Simulation summary

Ti5P3 [P63/mcm], (0001) surface by DFT-r2SCAN => surface energy per unit area 1.6 J m⁻²
ZnSnAsP [I212121, no. 24], (101) surface plane by r2SCAN+rVV10 => surface energy per unit area 0.8 J m⁻²
Mo2MnB2 [P4/mbm, no. 127], (310) surface plane by DFT-r2SCAN => surface energy per unit area 3.2 J m⁻²
TaZn3 [Pm-3m], (221) surface by DFT-r2SCAN => surface energy per unit area 2.3 J m⁻²
Mn5Ga [Cmmm], (131) surface by DFT-r2SCAN => surface energy per unit area 1.4 J m⁻²
palmierite-type Ba3Nb2O8, (10-11) surface plane by DFT-r2SCAN => surface energy per unit area 0.6 J m⁻²
Sr2SnS4 [Ama2], (001) surface by r2SCAN+rVV10 => surface energy per unit area 0.6 J m⁻²
Rb2Au5In3 [C2/m, no. 12], (20-1) surface plane by DFT-r2SCAN (remark: perhaps lowered by a distortion) => surface energy per unit area 0.4 J m⁻²